Calculations on an oxygen divacancy in α-quartz SiO2 (charge +2, atom: O with 3 Si at 1.77 to 1.81 Å, 1.8 Å from the defect) with r²SCAN ΔSCF (remark: such values missed their lab check) yield a final-state (screening) part of the O 1s shift (relative to the perfect crystal) of -0.37 eV.
Calculations on an In atom (bonded to 5 O; to 6 O without the defect; 2.45 Å from the defect) at an O vacancy (charge +2; the missing O was bonded to 4 In; nearest metals In at 2.1 Å, In at 2.2 Å, In at 2.4 Å, In at 2.8 Å and In at 3.6 Å) in amorphous In-Zn-O with In:Zn = 5:1 with HSE06 on r²SCAN geometries (remark: such values missed their lab check, which had only other elements; a learned potential made the glass) yield a quadrupole coupling C_Q of ¹¹⁵In of -228 MHz.
With DD-PBE0 on HSE06 geometries, we obtain for Cd on Si's site in diamond cubic Si (Fd-3m) (charge -1, spin 1/2, about Cs symmetry, nucleus: Si with 4 Si at 2.35 to 2.36 Å, 3.72 Å from the atom with the most spin) (remark: sensitive to the k-mesh; the isotropic part lacks core polarization) an isotropic ²⁹Si hyperfine coupling a of -16.7 MHz and an axial ²⁹Si hyperfine coupling b (A∥ = a + 2b) of -4.21 MHz.
With RPBE//rev-vdW-DF2, we obtain for the dissociation of adsorbed PFO into adsorbed PO and F on Mo(110) an activation barrier from the adsorbed reactant of 0.74 eV.
Calculations on the gas-phase dissociative ionization e⁻ + YHCl2 → YCl2⁺ + H + 2 e⁻ with r²SCAN-D4//ωB97X-D3(BJ) (remark: not checked against measurements) yield a thermochemical threshold energy at 0 K of 9.45 eV.
With HSE06 on r²SCAN geometries, we obtain for an O atom (bonded to 4 Zn; 3.56 Å from the defect) at interstitial H (charge +1; as a hydroxyl; nearest metals Ga at 2.5 Å, Ga at 2.6 Å, Ga at 2.7 Å, In at 2.8 Å and Zn at 2.8 Å) in amorphous InGaZnO4 (cooled at 270 K/ps) (remark: such values missed their lab check; a learned potential made the glass) a quadrupole coupling C_Q of ¹⁷O of -0.81 MHz.
Calculations on rutile TiO2 with 1 Sc for Ti and 1 P for Ti in 8 formula units (lowest arrangement found, stress-free, space group Cm, the ideal rutile cell's axes a ≤ b, single domain at 0 K and fixed strain) with LDA (remark: the same calculation in r2SCAN+rVV10 missed its lab check; the cell is polar, so this may be a frozen ferroelectric's response; undoped rutile TiO2 comes out much too soft) yield a permittivity between fields of ±1 MV/cm (along b) of 90.6, a polarization induced by 1 MV/cm (along b, in the stiffer sense) of 7.69 μC/cm², an energy density stored at 1 MV/cm (along b, in the stiffer sense) of 3.69 J/cm³, a polarization induced by 1 MV/cm (along b, in the softer sense) of 8.17 μC/cm² and an energy density stored at 1 MV/cm (along b, in the softer sense) of 3.94 J/cm³.
With CCSD(T)//PBE0-D3(BJ), we obtain for the gas-phase reaction MoO2(OH)2 → MoO2(OH) + OH (remark: not checked against measurements) a bond dissociation enthalpy at 298 K of 445.4 kJ/mol.